Simulation summary

Crystal & Symmetry & System & Functional & Remark & Result \\
\hline
one Sb atom on defect-free freestanding single-layer 1T-PtSe$_{2}$ & - & - & rev-vdW-DF2 on r2SCAN+rVV10 geometries & not checked against measurements; a trap on the path costs more to leave & penetration barrier through the sheet from the landing site 1.91 eV \\
gas-phase dissociative ionization e⁻ + SnCl(OMe) → Sn(OMe) + Cl⁺ + 2 e⁻ & - & - & CCSD(T)//ωB97X-D3(BJ) & not checked against measurements & thermochemical threshold E$_{th}$(0 K) 17.06 eV \\
4H-SiC & P63mc & interstitial C next to interstitial C, 4H polytype, charge 0, Cs symmetry, local vibrational mode: the 7th highest of 7, mostly of atoms other than the defect's C and C, in a phonon gap & r2SCAN & its lab check passed, but had no case like this & ¹²C→¹³C isotope shift of the harmonic frequency with both defect C atoms substituted -2.0 cm^-1; ¹²C→¹³C isotope shift of the harmonic frequency for one C atom 1.44 Å from the defect's C -9.3 cm^-1 \\
pyridine-loss channel leading to AlCl3⁻ in gas-phase DEA to AlCl3·py & - & py: pyridine & B2GP-PLYP-D3(BJ)//ωB97X-D3(BJ) & not checked against measurements & thermochemical threshold E$_{th}$(0 K) 0.48 eV \\
bare NiAl(110) & - & surface Ni atom (bonded to 6 Al and 4 Ni, and to Si of the adsorbate; 0.1 Å below the adsorbate-free surface's top heavy atom; one of 2 alike) beside intact adsorbed SiCl2, coverage 1.08 per nm² & r2SCAN ΔSCF on r2SCAN+rVV10 geometries & its lab check passed, but had no case like this & Ni 2p3/2 core-level binding energy relative to E$_{F}$ (calibrated against one experimental peak) 853.19 eV; Ni 2p3/2 relative binding energy (substrate line set to zero) 0.31 eV; Ni 2p3/2 initial-state shift vs. the substrate line 0.31 eV; Ni 2p3/2 final-state shift vs. the substrate line 0.00 eV \\
a-SiO$_{2}$ (4.1 OH/nm²) & - & full inhibitor layer of trimethoxy(propyl)silane (bound by Si(nPr)(OMe)3 + H* → SiC5H13O2* + CH4O), 1.45 nm² cell, 2.8 molecules per nm² & optB88-vdW//r2SCAN+rVV10 & r2SCAN+rVV10 missed its lab check on layers' densities and losses; one patch of a glass that a learned potential made; the slab has a lower form; this layer may not form & average ΔE of reaction per molecule -0.88 eV; re-adsorption reaction energy of the least strongly bound molecule -0.98 eV \\
bare C54-TiSi2(001) & - & N atom (bonded to 2 C and Si, and to Ti of the surface) of intact adsorbed SiMe2(NMe2)2, coverage 0.64 per nm² & r2SCAN+rVV10 & the thin slab distorts; the surface is metastable, as it has a lower form & length of the N–C bond 1.49 Å; length of the N–Si bond 1.82 Å; N(adsorbate)-Ti(surface) bond distance 2.47 Å; vertical offset Δz from the highest non-H atom of the pre-adsorption surface 2.6 Å \\
Ru(acac)3 adsorbed on Ru(0001), with a quarter layer of O in hcp hollows (2×2) & - & coverage 0.57 per nm², intact & r2SCAN+rVV10 & partly dissociated, with a bond stretched by over 18% & deformation energy of the surface 0.23 eV; E(adsorbate in adsorbed geometry) − E(relaxed free adsorbate) 3.05 eV; interaction energy between the deformed adsorbate and the deformed surface -5.73 eV; nonlocal vdW term of the adsorption energy -1.74 eV \\
Rh(acac)(cod) adsorbed on Rh(211) precovered with 11.2 H per nm² & - & 1.78 nm² cell, acac: acetylacetonate, cod: 1,5-cyclooctadiene & rev-vdW-DF2 & this method missed its lab check on clean surfaces & ΔE$_{ads}$ (negative for stable adsorption) -2.04 eV; adsorption energy difference from the bare surface (positive if weaker) 0.90 eV \\
Si(001)-(2×1) surface terminated with hydrogen except at the reaction site & - & band of the rock of AsH2 bonded to Ge (one mode per cell) at the reacting site after the step AsH3(g) → AsH2* + H* (at the two atoms of one dimer (bare Ge and bare Ge)), 2.4 nm² cell & PBEsol & not checked against measurements; the product may have lower forms & absolute IR intensity A per cell (E-field perpendicular to the surface) 0.8 km/mol \\
amorphous InGaZnO$_{4}$ quenched at 3 K/ps & - & O atom (bonded to 2 In, 1 Ga and 1 Zn; to 1 In, 1 Ga and 1 Zn without the defect; 2.44 Å from the defect) at interstitial H (charge -1; as H on metal; nearest metals In at 1.8 Å, Zn at 1.9 Å, Zn at 2.1 Å, Zn at 2.3 Å and In at 3.2 Å) & LAK on r2SCAN geometries & such values missed their lab check; a learned potential made the glass; usually not the lowest form at this charge; includes a lasting rearrangement of the glass & ¹⁷O C_Q 3.80 MHz \\
RuCpEt(CO)2 adsorbed on Co(0001), with a full layer of H in fcc hollows & - & coverage 1.19 per nm², intact & r2SCAN+rVV10 & - & net charge of the adsorbed species by Bader partitioning -0.02 e; adsorption-induced work function change -0.08 eV; unsigned net spin moment of the adsorbate by Hirshfeld population analysis 0.00 Bohr magnetons \\
orthorhombic hafnium dioxide & Pca2$_{1}$, #29 & vacancy–nitrogen defect pair (VO–NO), charge 0, spin 1/2, on the O site with 3 Hf at a mean 2.10 Å and the O site with 4 Hf at a mean 2.18 Å, about C1 symmetry, nucleus: Hf with 6 O at 2.10 to 2.21 Å, with the most spin & PBEsol on HSE06 geometries & the electron may be partly the host's own & N↑ − N↓ in the atom's Voronoi cell 0.264 electrons \\
the reactant complex of the gas-phase oxidative addition NbCp(CO)3 + HCl → NbHCpCl(CO)3 & - & singlet & ωB97X-D3(BJ) & - & Cl–H separation for the bond that undergoes scission in the reaction 1.29 Å; Cl-H Mayer bond order (bond broken by the reaction) 0.94; r(Nb–Cl) for the bond made in the reaction 2.67 Å; Nb–Cl Mayer BO (bond made in the reaction) 0.40; r(Nb–H) for the bond made in the reaction 3.28 Å; Nb–H Mayer BO (bond made in the reaction) 0.00 \\
H-loss step CH$_{3}$CH$_{2}$CH$_{2}$CH* → CH$_{3}$CH$_{2}$CH$_{2}$C* + H* on the ScSi(010) slab (Sc/Si-terminated, bulk cell edges c < a < b) & - & - & harmonic transition-state theory on r2SCAN+rVV10//rev-vdW-DF2 & the same calculation in rev-vdW-DF2 missed its lab check on barriers; the program warned about an electronic state & log10 of the forward rate constant in s⁻¹ at 200 °C 4.2; log10 of the forward rate constant in s⁻¹ at 300 °C 5.8; log10 of the forward rate constant in s⁻¹ at 400 °C 6.8; log10(k$_{rev}$/s⁻¹) at 300 °C, per site at unit coverages 3.4 \\
gas-phase reaction GaH3(PH3) → GaH3 + PH3 & - & - & r2SCAN-D4//PBE0-D3(BJ) & this method missed its lab check & DH_298 (bond dissociation enthalpy) 57.6 kJ mol⁻¹ \\